Calculated properties

Q: What does revPBE give for In(Sb)^{×} (site 3 of 4) in orthorhombic AlIn5Sb6 in Pmm2, orthorhombic (simulation box of 24 atoms) (remark: doubtful)?
A: The total spin magnetic moment of the cell is 0.222 μ_B and the highest spin magnetic moment among all atomic sites is 0.026 μ_B.

Task: estimate the PBE result for the (100) surface of ZnSnO3 in C2/m (12.6 Å film).
Answer: ⟨d_NN⟩ 1.983 Å, vertical distance between the film's topmost and bottommost nuclei 10.67 Å and minimum distance between any two atoms 1.928 Å

Task: estimate the MACE-MPA-0 (machine-learned potential) result for Va(Al)^{×} (site 1 of 3) in trigonal Al3In2N6Sc in P3m1, trigonal (36-atom simulation cell, with respect to the elemental phases).
Answer: energy of formation 8.61 eV

Q: What does LDA give for Ga substituting for Si (site 2 of 2) in HfZrSi2O8 in I-4m2 (1 in 8)?
A: The lattice parameter a is 6.556 Å, the cell length c is 5.988 Å, the ⟨d⟩ from the doped site to its 4 NNs is 1.789 Å and the ΔV/V (per-atom volumes) is 1.420 %.

Q: What does PBE give for a neutral O vacancy (site 2 of 2) in Na5ReO6 in C2/m (36-atom cell)?
A: The calculated largest spacing between adjacent energy levels near the Fermi level is 2.043 eV and the calculated energy separation between the highest filled and lowest empty states is 0.000 eV.

Q: What does PET-OMAD-S+D3(BJ) (machine-learned potential) give for the (110) facet of tetragonal Mg3O4Zn in P4/mmm, tetragonal (4.3 Å thick film)?
A: The surface energy per unit area is 1.34 J m-2.

Q: What does PBEsol give for rhombohedral Cd2Se3TeZn2 in R3m, rhombohedral?
A: The E_f is -0.53 eV per atom.

Q: What does PBE give for F(i)^{×} in alpha-O2Te in P4_12_12, tetragonal (simulation box of 24 atoms)?
A: The total spin magnetic moment of the cell is 0.987 μ_B and the highest spin magnetic moment among all atomic sites is 0.206 μ_B.